PBEsol predicts that sphalerite (ZnS) (+1.6% (001) biaxial strain) (remark: doubtful) has an average in-plane stress (tensile positive) of 1.196 GPa.
r2SCAN predicts that B2 MgAg in Pm-3m (+4.5% biaxial strain in the (001) plane) (remark: doubtful: the k-mesh, or the interpolation on it, may be too coarse) has an average in-plane stress (tensile positive) of 3.711 GPa.
PBEsol predicts that ScInGaN3 in No. 156 (+0.75% (0001) biaxial strain) (remark: doubtful) has an average in-plane stress (tensile positive) of 3.531 GPa.
PBEsol gives LaAlGe in No. 109 (+3.6% (001) biaxial strain) an average in-plane stress (tensile positive) of 3.979 GPa.
PBEsol gives wurtzite GaN (-1.5% (0001) biaxial strain) (remark: doubtful) an average in-plane stress (tensile positive) of -6.704 GPa.